First-principles data

| formula | symmetry | system | functional | remark | result |
|---|---|---|---|---|---|
| Cs2InAlO4 | I-4 | - | hybrid DFT (HSE06) | - | cell volume per atom 19 Å³ per atom |
| ThAsS | P4/nmm | - | r2SCAN+rVV10 | - | modulus of rigidity 55 GPa; Young's modulus E 140 GPa |
| (10-11)-oriented Ni3Ge surface | P63/mmc, hexagonal | no spin | DFT (r2SCAN) | - | surface energy σ 1.9 J m-2 |
| YLiRb2Cl6 | Fm-3m, cubic | - | r2SCAN+rVV10 | - | ρ 2.96 g/cm3; decomposition energy ΔEd (compound minus competing phases) 2 meV per atom; atomisation energy per atom 4.03 eV/atom |
| Mo3W4Zn4N14 | P-6m2, hexagonal | temperature: 300 | Boltzmann equation in r2SCAN | - | orientationally averaged κ_lat at 300 K from r2SCAN 17.3 W/(m K); mean relative phonon linewidth at 300 K (BTE, r2SCAN) 0.96 %; relative coherence contribution to the lattice thermal conductivity at 300 K (BTE, r2SCAN) 2.18 % |
| Al4LaLiSi4 | P-3m1, trigonal | - | DFT (r2SCAN) | - | ρ 2.97 g/cm3; decomposition energy ΔEd (compound minus competing phases) 45 meV per atom; atomisation energy per atom 4.12 eV/atom; D(EF) 0.18 per eV per atom |
| AlMn2Na5F12 | P21/c, monoclinic | - | r2SCAN+U | - | ρ 3.30 g/cm3; decomposition energy ΔEd (compound minus competing phases) 29 meV per atom |
| Ti4LaSr3N8 | P4mm, tetragonal | double counting: following, bands: r2scan, kelvin: 600, wavelength: 5000 | r2SCAN+DMFT at 600 K with no U on the anions | - | Eg from paramagnetic DMFT optics 0.0 eV; 5000 nm optical reflectivity within DMFT 92 %; DMFT-calculated linear absorption coefficient for 5000 nm light 25.7 per μm; ∫σ_DMFT(ω)dω/∫σ_band(ω)dω for ħω below 0.5 eV 98 %; solar absorptance αs of a planar surface (DMFT) 74 %; DMFT luminous transmittance of a 10 nm thick metallic film 75 % |
| TaIrCsO6 | Imma, orthorhombic | temperature: 300, mass of: Cs, mass: 60.0 | Boltzmann equation in r2SCAN, with Cs's mass set to 60 | without scattering by spins | average lattice thermal conductivity at 300 K (BTE, r2SCAN) with the atomic mass of one element changed 4.25 W/(m K); largest principal value of the r2SCAN BTE lattice thermal conductivity tensor at 300 K with the mass of one element artificially altered 4.54 W/(m K); lattice thermal conductivity along the least conductive direction at 300 K (BTE, r2SCAN, one element's atomic mass modified) 3.80 W/(m K); ratio of κph along the most conductive direction to that along the least conductive at 300 K with one element assigned a different mass (Boltzmann transport, r²SCAN meta-GGA) 1.20; direction-averaged κL at 300 K without isotope scattering (r2SCAN phonon BTE, modified atomic mass for one element) 4.25 W/(m K); lattice thermal conductivity along the a axis at 300 K from the Boltzmann transport equation in r2SCAN with the atomic mass of one element changed 3.80 W/(m K) |
| MoCu2O4 | P-1, triclinic | temperature: 300 | hybrid DFT (HSE06) | - | highest principal lattice thermal conductivity at 300 K from the Peierls–Boltzmann equation with the HSE06 hybrid functional 1.44 W/(m K); Tr(κL)/3 of the isotope-pure crystal at 300 K from the phonon Boltzmann equation with HSE06 1.02 W/(m K); 4ph share of the total scattering rate of heat-carrying phonons at 300 K (HSE06 phonon BTE) 24.0 %; HSE06 BTE mean free path Λ50 at 50% thermal conductivity accumulation at 300 K 6.6 nm; κph(300 K) along a from HSE06 Boltzmann transport calculations 1.37 W/(m K); lattice thermal conductivity along the b axis at 300 K from the Boltzmann transport equation with HSE06 0.66 W/(m K) |
| AlAs7 | P213 | - | hybrid DFT (HSE06) | - | theoretical VBM–CBM gap 0.7 eV |
| Ga11Cd3Ag3Te20 | R3, rhombohedral | - | r2SCAN+rVV10 | - | formation energy -0.4 eV/atom |